Computed values

Within HSE, a Na_{Si} center (site 2 of 3) in orthorhombic BaSi2 (1 out of 16) is found to have a lattice parameter a of 9.092 angstrom, a cell length b of 6.800 angstrom, a unit cell dimension c of 11.45 angstrom, an average bond length at the dopant site (3 nearest neighbors) of 2.977 angstrom and a ΔV/V (per-atom volumes) of 0.994 %.
Within SevenNet-0 (machine-learned potential), a neutral Ga-on-Co antisite in Co2Ga3 in P-3m1 (30-atom cell, Ga-rich) is found to have a formation energy of 0.02 eV.
Within r²SCAN+SOC, a Cd_{V} center (12-fold site) in V3B2 in No. 127 (1 out of 18) is found to have an electronic density of states near the Fermi level (within about 0.4 eV) of 0.395 states/eV per atom.
Within HSE, the (010) surface of La3Pt2Ge4 in C2/m (4.3 Å film) is found to have an electronic density of states near the Fermi level (within about 0.2 eV) of 0.556 states/eV per atom.
Sn2VBaF8 in No. 2 was studied in GGA-PBEsol, where its lowest zone-center optical phonon frequency (negative if imaginary) equals 46.38 1/cm.
Within HSE, Rb2NaMnH6 in P-3m1 (remark: doubtful) is found to have a theoretical width of the largest electronic gap close to EF of 2.525 eV.
Within HSE, a V_{Si}[0] center in AlSrSiN3 in No. 4 (vs. pure elements, 48 atoms/cell) (remark: doubtful: it includes the strain energy of another functional's geometry) is found to have a formation energy of 11.47 eV.
Within r²SCAN+SOC, a Hf_{Nb}[0] center in NbHfLaN3 in No. 11 (cell size N_atoms = 24) is found to have an electronic density of states near the Fermi level (within about 0.4 eV) of 0.299 states/eV per atom.
Within GGA-PBEsol, a neutral O vacancy (next to 1 Sc and 1 Zr) in Ba3ScZr2O9 in P-3m1 (30-atom cell, from the pure elements) is found to have a formation energy of 0.32 eV.
Rb2RhCo2S4 in Fmmm was studied in r²SCAN, where its atomic volume equals 22.7 A^3/atom.
A V_{Cd}[0] center in Hg2CdSTe2 in No. 5 (vs. pure elements, 24 atoms/cell) was studied in r²SCAN+D4 (remark: doubtful: it includes the strain energy of another functional's geometry), where its formation energy equals 2.69 eV.
Within PBEsol+SOC, the (101) surface of U2Cu4As5 in I4/mmm (3.9 Å film) (remark: doubtful) is found to have an electronic density of states near the Fermi level (within about 0.2 eV) of 1.355 states/eV per atom, a largest local spin magnetic moment μ_spin of 0.866 μB and a maximum on-site orbital magnetic moment (absolute value) of 1.784 μB.